We ran LAK on PbTiO2S (P4/mmm) and found that its formation energy is -2.00 eV per atom. We ran LDA on iron monosilicide (Fm-3m) (remark: not the ground state; doubtful) and found that its formation energy is 0.10 eV per atom. Experiment gives FeSi (P213) a formation enthalpy of -0.399 eV/atom (298 K). When Ca3Cr4Ga4 (I-43m) is calculated with PBE, the formation energy is 0.01 eV per atom. When MgMn6Ge6 (P6/mmm) is calculated with PBE, the formation energy is -0.15 eV per atom. We ran PBE on AuLiTe4 (P2/c) and found that its formation energy is -0.27 eV per atom. We ran PBEsol on PtNi4Zn5 (C2/m) and found that its formation energy is -0.33 eV per atom. We ran RPBE+D3 on NaS2 (I-42d) and found that its formation energy is -0.76 eV per atom. When it is measured, the formation enthalpy is -49.2 kcal/mol (298 K). When ZrTi2V2N5 (Immm) is calculated with WC (remark: doubtful: it includes the strain energy of another functional's geometry), the formation energy is -1.79 eV per atom.